[r2SCAN+rVV10] Ba2MnInS5 in Cmc21: gap slope with pressure = 32.2 meV/GPa, calculated gap slope with log volume = -1.44 eV, calculated least direct gap slope with log volume = -1.23 eV, log moment slope with log volume = 0.16, hydrostatic bulk modulus = 44.8 GPa